First-principles data

## thallium(I) arsenate in P63
HSE results
calculated bandgap energy: 3.37 eV

## Ca3Pd2Au in P4/mmm
HSE results
atomic volume: 22.9 Å³ per atom

## MgZn2O3 in I-4m2, under 6 GPa pressure
PET-OMat-S (machine-learned potential) results
atomic volume: 11.8 Å³ per atom

## Au3Cu2Sn in R32
optB86b-vdW results
atomic volume: 18.3 Å³ per atom

## lanthanum lutetium oxide in R-3
DD-RSH-CAM results
calculated bandgap energy: 6.67 eV
observed: LaLuO3 (perovskite, Pnma): optical gap 5.6 eV

## AlLaSn in I4/mmm
r²SCAN results
atomic volume: 26.8 Å³ per atom

## Sc2InN3 in C2/m
HSE results
calculated E_g^dir: 2.117 eV

## MnPd2In in Fm-3m, +1.5% biaxial strain in the (001) plane
WC results
net magnetization: 1.06 μB/atom

## ZnScSe2 in P4/mmm
r²SCAN results
ab-plane electron-phonon resistivity at room temperature: 23.09 uOhm cm
phonon-induced electrical resistivity in the c direction at room temperature: 34.65 uOhm cm
EPC constant λ: 0.445
electronic mean free path at room temperature: 5.949 nm

## nickel titanium in P4/nmm
PET-OMat-S (machine-learned potential) results
remark: without LO-TO splitting
maximum zone-center phonon frequency (no LO-TO splitting): 272 1/cm

## SrCa2NAs in P4/mmm
r²SCAN results
minimum optical phonon frequency ω_min at the Γ point (imaginary modes negative): 27.35 1/cm

## ordered In0.5Ga0.25Al0.25As in P-4m2
r²SCAN results
minimum optical phonon frequency ω_min at the Γ point (imaginary modes negative): 53.03 1/cm
directionally averaged lattice thermal conductivity κ_L at room temperature: 20.00 W/m·K
in-plane (⊥ c) lattice thermal conductivity at room temperature: 21.88 W/m·K
lattice thermal conductivity in the c direction at room temperature: 16.25 W/m·K
lattice thermal conductivity (κ_xx + κ_yy + κ_zz)/3 at room temperature with one isotope per element: 20.08 W/m·K